With GGA-PBE, we obtain for a 2D slab of BAs an electron affinity of 4.16 eV.